First-principles data

molybdenum carbide (Mo2C) (Pbcn), Sb substitutional on Mo, rich limits set by the pure elements or spontaneous vacancies, ignoring other compounds
functional: PBEsol on r2SCAN geometries
remark: not checked against measurements
solution energy of Sb under Mo-rich conditions, relative to bulk Sb: 3.92 eV
solution energy of Sb under C-rich conditions, relative to bulk Sb: 3.62 eV

tungsten carbide (W2C) (P-31m), Sb substitutional on C, the lowest of the inequivalent sites, rich limits set by the pure elements or spontaneous vacancies, ignoring other compounds
functional: RPBE on r2SCAN geometries
remark: not checked against measurements
solution energy of Sb under W-rich conditions, relative to bulk Sb: 7.29 eV
solution energy of Sb under C-rich conditions, relative to bulk Sb: 7.40 eV

vanadium nitride (V2N) (P-31m), Ge substitutional on N, the lowest of the inequivalent sites
functional: RPBE on r2SCAN geometries
remark: not checked against measurements
defect formation energy of dissolved Ge, chemical potentials set by bulk Ge and N2: 5.69 eV

Mo3Al intermetallic (Pm-3n), He interstitial defect, most stable site, He taken from He gas
functional: RPBE on rescaled r2SCAN geometries
remark: not checked against measurements
heat of solution without zero-point correction: 5.14 eV
solution energy E_sol with r²SCAN ZPE: 5.23 eV

hafnium carbide (HfC) (Fm-3m), Ir interstitial defect
functional: optB86b-vdW on r2SCAN geometries
remark: not checked against measurements; it pushes an atom of C off its site
Ir defect formation energy (reference: elemental bulk Ir): 8.03 eV

excess Bi atom in non-crystalline Pd80Si20, relaxed from the largest voids, mean over sites
functional: RPBE on r2SCAN geometries
remark: not checked against measurements; a learned potential made the glass
solution energy with respect to elemental bulk Bi: 0.12 eV
saddle-point solution energy of the lowest-barrier hop vs. bulk Bi: 0.93 eV

Au (Fm-3m), Sc on Au's site
functional: RPBE on r2SCAN geometries
remark: not checked against measurements
Sc defect formation energy (reference: elemental bulk Sc): -2.31 eV

amorphous-phase InGaZnO4, one N2 molecule, at one cell's lowest site, centred 1.25 Å from the nearest atom of the undisturbed glass, closest contact N to In 2.45 Å
functional: r2SCAN+rVV10
remark: not checked against measurements; a learned potential made the glass; bonds of the glass change
gas insertion energy E_ins (w.r.t. the free gas, negative for binding): 1.10 eV
zero-point energy correction to the solution energy: 0.07 eV

PtAl2 (Fm-3m), Hf on Pt's site, rich limits set by the pure elements or spontaneous vacancies, ignoring other compounds
functional: PBEsol on r2SCAN geometries
remark: not checked against measurements
solution energy of Hf under Pt-rich conditions, relative to bulk Hf: 4.62 eV
solution energy of Hf under Al-rich conditions, relative to bulk Hf: 2.03 eV

RuTi intermetallic (Pm-3m), Re substitutional on Ru
functional: r2SCAN
remark: not checked against measurements
Re impurity formation energy, referenced to bulk Re and bulk Ru: 0.50 eV

an extra Ru atom in amorphous SiBCN with 8% H, charge +1, Fermi level at mid-gap, mean over cells' lowest sites
functional: r2SCAN+rVV10 on r2SCAN geometries
remark: not checked against measurements; the glass is a bond-switching model; the guest binds to a flaw of the glass in some cells; the glass settled further in some cells; charge or spin leaves the guest in some cells
solution energy with respect to elemental bulk Ru: 1.87 eV

tantalum nitride (Ta4N5) (I4/m), Sb substitutional on N, the lowest of the inequivalent sites, rich limits set by the pure elements or spontaneous vacancies, ignoring other compounds
functional: r2SCAN
remark: not checked against measurements
solution energy of Sb under Ta-rich conditions, relative to bulk Sb: 5.80 eV
solution energy of Sb under N-rich conditions, relative to bulk Sb: 7.37 eV

isolated Ni atom dissolved in bond-switching-generated amorphous SiO2 of standard density, charge 0, mean over cells' lowest sites
functional: r2SCAN+rVV10 on r2SCAN geometries
remark: not checked against measurements; the glass is a bond-switching model
solution energy with respect to elemental bulk Ni: 2.87 eV
solution energy relative to a free Ni atom: -1.98 eV

nickel silicide (NiSi2) (Fm-3m), Ru substitutional on Ni
functional: optB86b-vdW on r2SCAN geometries
remark: not checked against measurements
Ru impurity formation energy, referenced to bulk Ru and bulk Ni: -0.39 eV

an extra Sc atom in hydrogenated amorphous silicon carbide (SiC:H) with 42% H, charge 0, mean over cells' lowest sites
functional: r2SCAN
remark: not checked against measurements; the glass is a bond-switching model; charge or spin leaves the guest in some cells
solution energy with respect to elemental bulk Sc: 0.22 eV
solution energy relative to a free Sc atom: -3.79 eV

extra Rh atom in low-density amorphous SiO2, charge +1, Fermi level at mid-gap, mean over cells' lowest sites
functional: r2SCAN+rVV10 on r2SCAN geometries
remark: not checked against measurements; the glass is a bond-switching model
solution energy with respect to elemental bulk Rh: 3.71 eV
solution energy relative to a free Rh atom: -2.07 eV

niobium silicide (NbSi2) (P6222), B interstitial defect, most stable site, B next to 4 Si and 4 Nb, B taken from B2H6 with release of H2
functional: r2SCAN
remark: not checked against measurements
heat of solution without zero-point correction: 1.06 eV
heat of solution with zero-point correction: 0.73 eV

iridium oxide (IrO2) (P42/mnm), Sc substitutional on Ir, rich limits set by the pure elements or spontaneous vacancies, ignoring other compounds
functional: r2SCAN
remark: not checked against measurements
solution energy of Sc under Ir-rich conditions, relative to bulk Sc: -6.73 eV
solution energy of Sc under O-rich conditions, relative to bulk Sc: -9.59 eV

borosilicate glass with a 4:15 molar ratio of boron to silicon (model composition Si30B8O72), one H2O molecule, at one cell's lowest site, centred 2.08 Å from the nearest atom of the undisturbed glass, closest contact O to B 1.71 Å
functional: PBE0-D3(BJ) on r2SCAN+rVV10 geometries
remark: not checked against measurements; the glass is a bond-switching model
gas insertion energy E_ins (w.r.t. the free gas, negative for binding): -0.49 eV

Al3Sc intermetallic (Pm-3m), Br bound to the Sc vacancy, Br next to 12 Al, including the vacancy's formation, Br taken from Br2 gas, removed Sc referred to the pure element
functional: PBEsol on rescaled r2SCAN geometries
remark: not checked against measurements
heat of solution without zero-point correction: 3.62 eV
solution energy E_sol with r²SCAN ZPE: 3.63 eV

titanium carbide (TiC) (Fm-3m), Ga substitutional on Ti
functional: optB86b-vdW on r2SCAN geometries
remark: not checked against measurements
Ga impurity formation energy, referenced to bulk Ga and bulk Ti: 5.65 eV

molybdenum nitride (MoN) (Pnma), Rh substitutional on Mo, rich limits set by the pure elements or spontaneous vacancies, ignoring other compounds
functional: optB86b-vdW on r2SCAN geometries
remark: not checked against measurements; the perfect host can distort, which makes this less sure
solution energy of Rh under Mo-rich conditions, relative to bulk Rh: 2.39 eV
solution energy of Rh under N-rich conditions, relative to bulk Rh: 1.31 eV

Ta2AlC (P63/mmc), B trapped at a vacancy of Ta, B next to 2 Al and 4 Ta, one Al atom moved from its own site to a site of Ta, including the vacancy's formation, B taken from α-rhombohedral B, removed Ta referred to the pure element
functional: PBEsol on rescaled r2SCAN geometries
remark: not checked against measurements; a site further from the vacancy may bind it more
heat of solution without zero-point correction: 4.25 eV

tantalum carbide (TaC) (Fm-3m), S interstitial defect, most stable site, S takes a site of C and pushes that atom out, S next to 1 C and 6 Ta, host C displaced off the lattice sites, S taken from H2S with release of H2
functional: r2SCAN
remark: not checked against measurements; the small cell strains the interstitial, raising its energy
heat of solution without zero-point correction: 7.19 eV
heat of solution with zero-point correction: 7.12 eV